Computed values

NiAs-type TiSb | r2SCAN+rVV10 (remark: the magnetic order is undecided) | net magnetic moment μ: 0.00 μB/atom
TaIr8 in I4/mmm | PBEsol | resistivity of a square wire of width 8 nm at 300 K, including spin-orbit coupling: 26.6 micro-ohm cm
SnTe5 in C2 | r2SCAN+rVV10 | mean atomic volume: 32.1 A^3/atom
Ge2Te3 in P-3m1, (01-12) surface | r2SCAN+rVV10 | WF: 4.84 eV
MgHgSn2As4 in No. 82 | r2SCAN | mass per unit volume: 5.64 g/cc | energy above the lowest-energy combination of other phases: -2 meV/atom | cohesive energy (E_coh): 2.73 eV/atom
GeS2 in P42/nmc | a thermal average over PBEsol's bands (fitted to HSE06's) | hole transport effective mass m*_σ from HSE06 bands: 1.074 m₀
Ta5W in No. 12, (100) slab | r2SCAN+rVV10 | WF: 3.96 eV
Ni6SbTe2 in No. 107 | r2SCAN+rVV10 | net magnetic moment μ: 0.00 μB/atom